[VASP (PBE)] NV⁻ center in 3C-SiC with C at a back site under (+0.5, +0.5, 0)% strain: D value = 1975 MHz, rhombic ZFS parameter = 399 MHz, ¹³C Fermi contact term at C1 = 43.0 MHz
[our DFT code (PBE, 216 sites)] NV⁻ in diamond with back Ge+Ge at (−2, −2, −1)% strain: D value = 2389 MHz, ¹³C dipolar hyperfine coupling b at C1 = 24.5 MHz
[VASP (PBE)] 3C-SiC:VV⁰ [side: Ge, back: Sn, strain (%): (+1.5, −1.3, −1)]: D value = 1601 MHz, rhombic ZFS parameter = 122 MHz